| Formula | Space group | System | Functional | Remark | Result |
|---|---|---|---|---|---|
| nitrogen vacancy with an added hydrogen atom near the interface of Si3N4 deposited on the polar faces of Al0.25Ga0.75N | - | within amorphous Si3N4, 1.2 Å from interface 1 (Al0.25Ga0.75N (0001), metal face, against Si3N4) | r2SCAN | one site in one model; the passivant doesn't stay bonded at the defect; its depth differs with its charge; the same calculation in HSE06 missed its lab check | transition level above valence band of Al0.25Ga0.75N (+2/0) 1.68 eV |
| amorphous gallium-zinc oxide (5:1 Ga:Zn) | - | H atom (neighbours Zn at 1.70 Å (which has 3 O), Ga at 1.73 Å (4 O); nearest O at 2.35 and 2.50 Å) at interstitial H (charge -1; as H on metal; nearest metals Zn at 1.7 Å, Ga at 1.7 Å, Ga at 2.6 Å, Ga at 2.6 Å and Ga at 3.3 Å) | LAK on r²SCAN geometries | such values missed their lab check, which had only other elements; a learned potential made the glass; usually not the lowest form at this charge | quadrupole coupling C_Q of ²H 0.057 MHz; field-gradient asymmetry η 0.39 |
| dimer-reconstructed Si0.5Ge0.5(100) bearing OH on Si and H on Ge in all dimers, in an alternating left-right pattern along the row | - | Si atom (in SiH3; bonded to 3 H, and to O of the surface) of the adsorbed product of the step O-H* + SiH3(NiPr2) → O-SiH3* + HNiPr2, coverage = 0.82/nm2 | r²SCAN on r²SCAN+rVV10 geometries | one random arrangement of the alloy; the product may have lower forms | Bader charge of Si (ground state) 2.78 e; Bader charge of Si (with the core hole, counting its charge) 2.12 e; adsorbate's gain of Bader electrons with the core hole (which overstates the charge transfer) 0.29 |
| amorphous SiO2 surface with OSiMe3 and OH densities of 2.1 and 2.1 nm⁻², respectively | - | O atom (in O3; bonded to O, and to C of the surface) of reacted O3 (turned into CH3O3 (with CH3 from the slab, on Si)), coverage = 0.69/nm2 | PBEsol ΔSCF on r²SCAN+rVV10 geometries | not checked against measurements; one small patch, and a learned potential made the glass; the surface is metastable, as it has a lower form; other products may be lower | core-level O 1s binding-energy shift (relative to O bonded to O in gaseous O3) -2.97 eV |
| P in the core of the Σ13 (431)[-111] STGB in FCC Cu | - | substitutional at Cu site, 3.07 solute atoms/nm² | r2SCAN | - | shortest P-Cu distance 2.23 Å; Bader charge of the P solute -0.59 e; expansion normal to the boundary, relative to the clean one 0.00 Å |
| aqueous oxidation of the Si-As bond of SiF3-AsH2 (a cluster model of arsenic-doped silicon) by peracetic acid | - | stepwise oxidative pathway, 1 M etchant, 3 added explicit waters | ωB97M-V/SMD//B3LYP-D4 | this method missed its lab check; the change with temperature is unreliable | Gibbs energy barrier at 80 °C (largest rise from the reactants or any minimum reached first) 79.2 kJ/mol; log10 of the Eyring rate per bond in s⁻¹ (80 °C, 1 mol/L of etchant) 1.2 |
| diamond cubic Si | Fd-3m | Bi on Si's site next to Bi on Si's site, net spin 0 μB at charge +2 and 1 μB at charge +1 | r²SCAN + one-dimensional multiphonon theory with HSE06 coupling | one charge is never the lowest (negative U); the pair isn't bound at some charges; depends on the cell's size; from an extrapolated curve; other routes probably dominate; such values missed their lab check badly, and real capture can be far faster | direct multiphonon capture cross-section at 300 K (electron capture at charge +2) 1.2e-22 cm² |
| anatase TiO2 | I4_1/amd | substitutional aluminum impurity at the titanium site (Al(Ti)), total spin moment of 2 μB in the +1 charge state and 1 μB in the 0 charge state | HISS + one-dimensional multiphonon theory with HSE06 coupling | the same atoms are lower as another defect; the carrier changes its orbital on the way; the host also self-traps holes; from an extrapolated curve; such values missed their lab check badly, and real capture can be far faster | direct multiphonon capture cross-section at 300 K (hole capture at charge 0) 1.1e-14 cm² |
| P GB diffusion in fcc Ir (along the Σ3(111)[1-10] STGB) | - | - | r2SCAN | this method missed its lab check | energy of the substitutional P above the most stable state of P there 0.00 eV; energy of the pair of substitutional P and a vacancy on Ir sites above the most stable state of P there 0.22 eV |
| amorphous In-Ga-Zn oxide (In:Ga:Zn = 5:1:6) | - | O atom (neighbours Zn at 2.00 Å (which has 4 O), Zn at 2.01 Å (4 O), In at 2.14 Å (6 O), In at 2.34 Å (6 O)), defect-free, quenched sample 6, 1 eV broadening, energy scale calibrated to ZnO's measured peak | LAK with a full core hole on r²SCAN geometries | not checked against measurements; a learned potential made the glass | peak cross-section of the O K-edge absorption (1st of 2 peaks) 1.07 Mb; peak cross-section of the O K-edge absorption (2nd of 2 peaks) 0.96 Mb |
| bixbyite In2O3 | Ia-3 | N on O's site next to Sn on In's site, in its lowest form at each charge | DD-r²SCAN | the pair may not be bound; not checked against measurements | relaxation volume (charge +2, Fermi level at the valence band top) 1.3 Å³; relaxation volume (charge +2, Fermi level at the conduction band bottom) 12.7 Å³; slope of the formation energy with tensile biaxial strain in the (001) plane (charge +2, Fermi level at the valence band top, minimum over orientations) -107 meV/%; slope of the formation energy with tensile biaxial strain in the (001) plane (charge +2, Fermi level at the valence band top, maximum over orientations) 116 meV/%; slope of the formation energy with tensile strain under uniaxial stress along [110] (charge +2, Fermi level at the valence band top, minimum over orientations) -58 meV/%; slope of the formation energy with tensile strain under uniaxial stress along [110] (charge +2, Fermi level at the valence band top, maximum over orientations) 83 meV/% |
| polar tetragonal (P4mm) PbZr0.5Ti0.5O3(001) slab between the (001) faces of two short-circuited gold electrodes | - | 16 cation planes thick, ending in (Zr,Ti)O2 below and PbO above, ordered alloy, fcc Au strained to fit the film, abrupt single-domain model, polarized toward the top interface | r²SCAN+rVV10 | not checked against measurements; sensitive to the k-mesh | out-of-plane electric field in the film (negative if it opposes the polarization) -3.5 MV/cm |
| BN | F-43m | primary knock-on boron atom, primary knock-on atom with 4 bonds to N, initial kinetic energy 117 eV, directed along [-1 1 0.2], 43° from head-on with a bonded neighbor, aimed 0.3 Å wide of the B atom 2.5 Å ahead, one 184-atom simulation at 0 K | r2SCAN | not checked against measurements | potential energy over the perfect crystal's (at the trajectory's highest frame) 85.90 eV |
| the aqueous oxidation of the Si-H bond of Si(SiH3)2F-H (a cluster model of silicon) by peracetic acid with HF | - | 3 further explicit waters, etchant at 1 mol/L, its parts already together, multistep oxidation | LC-ωPBE-D3(BJ)/SMD//B3LYP-D4 | this method missed its lab check; the change with temperature is unreliable | log10 of the Eyring rate per bond in s⁻¹ (80 °C, 1 mol/L of preassociated etchant) -5.5 |
| bare InP(110) | - | reaction Si2H6(g) → SiH3* + SiH3* (dissociative adsorption; SiH3 goes to the In atom and SiH3 to the P atom) at two top atoms that face each other across a trough (bare In and bare P), periodic cell with a 1.47 nm² cross section | r²SCAN+rVV10 | not checked against measurements | adsorption energy before reaction (negative if bound) -0.63 eV; reaction energy (from the separated reactants to the product) -0.64 eV |
| aqueous-phase rupture of the Sn–N linkage in Sn(OH)3-NHSn(OH)3, a molecular model of surface-oxidised tin nitride, by HF together with H3O⁺ | - | extra explicit H2O: 3, etchant: 1 mol/L, preassociated, pathway: metal binds incoming ligand first | ωB97M-V/SMD//B3LYP-D4 | this method missed its lab check; the metal has fewer neighbors than in many solids, so may react far more easily than its film; the metal may hold too few waters; ωB97M-V's barriers on metals are below measured ones; forms with a further bridge, which can be much lower, were left out | log10 of the Eyring rate per bond in s⁻¹ (25 °C, 1 mol/L of preassociated etchant) -1.3 |
| wurtzite BeO | - | substitutional boron impurity at the beryllium site (B(Be)), q = -3 | r2SCAN | - | Bader charge of O (one atom 1.4 Å from the defect's centre) -1.71 e; Bader charge of O (one atom 1.8 Å from the defect's centre) -1.66 e; Bader charge of Be (one atom 1.9 Å from the defect's centre) 1.70 e; Bader charge of Be (one atom 2.2 Å from the defect's centre) 1.71 e; Bader charge of O (one atom 2.2 Å from the defect's centre) -1.69 e; Bader charge of Be (one atom 2.3 Å from the defect's centre) 1.66 e |
| gas-phase ligand exchange CrO2Cl2 + Al(N(CH3)2)3 → CrO2(N(CH3)2)Cl + Al(N(CH3)2)2Cl | - | - | PW6B95-D3(BJ)//ωB97X-D3(BJ) | not checked against measurements; part of the path wasn't followed, so the barrier may be higher | activation enthalpy at 298 K (from separated reactants, singlet path) -33.0 kJ/mol |
| clean rutile GeO2(110) surface | - | etch step SOCl2(g) → Cl (on 1 Ge) + SOCl (on 1 Ge and 1 O) (SOCl2 breaking its S-Cl bond), periodic slab with a lateral area of 1.07 nm² | rev-vdW-DF2//r²SCAN+rVV10 | not checked against measurements; sensitive to the slab's thickness | activation barrier (from the adsorbed state) 0.01 eV; transition-state energy (relative to the separated reactants) -0.87 eV; reverse barrier 0.54 eV; overall barrier (largest rise from any state to a later one) 0.01 eV |
| monoclinic ZrO2 | - | substitutional technetium impurity at the zirconium site (Tc(Zr)), charge 0, spin 3/2, about C1 symmetry, nucleus: Zr with 7 O at 2.05 to 2.26 Å, 3.19 Å from the atom with the most spin | HSE06 | hardly checked against measurements for such a metal; the isotropic part is numerically unsure by about 3 MHz; the isotropic part lacks core polarization | isotropic ⁹¹Zr hyperfine coupling a -6.58 MHz |
| Ti | P63/mmc | free-standing 0.93 nm thick (0001) film, 4 atomic layers, 300 K, current along [11-20], by projection on atomic spheres | r2SCAN | the relaxation wasn't fully converged; magnetic here, unlike the bulk, perhaps spuriously; functionals differ widely on its moments; very sensitive to the Fermi level | share of the ballistic conductance (layer 1 from the top) 23.8 %; share of the ballistic conductance (layer 2 from the top) 26.2 % |
| chlorinated α-phase Al2O3(0001) bearing 5.1 terminal chlorine (Cl) and 5.1 bridging OH groups per nm² | - | Ti atom (in C9H21O3Ti; bonded to 3 O, and to 3 O of the surface) of the adsorbed product of the step O-H* + Ti(OiPr)4 → O-Ti(OiPr)3* + iPrOH, coverage = 0.73/nm2 | r²SCAN ΔSCF on r²SCAN+rVV10 geometries | its lab check passed, but had no case like this; its calibration, in a metal, may not carry over; the product may have lower forms; less sure, as electrons probably drifted into a level that the hole pulls down; less sure for a transition metal in a compound | core-level Ti 2p3/2 binding energy (from the vacuum level of the adsorbate-free surface, calibrated to one measured line) 464.78 eV |
| aqueous-phase scission of the silicon–oxygen bond in SiF3-OSiH3 (a molecular model for SiO2) by the F⁻ ion | - | 1 further explicit water, etchant at 1 mol/L, associative path | B3LYP-D4/C-PCM | this method missed its lab check; with so few waters the barrier may be far off | Gibbs energy rise at 25 °C (between the two points that set ωB97M-V's barrier) 81.8 kJ/mol |
| single Ag adatom at a close-packed step of Rh(100) | - | - | r²SCAN+rVV10 | the program warned about an electronic state; the slab's magnetism may be an artefact | energy at the step's foot relative to the terrace -0.299 eV |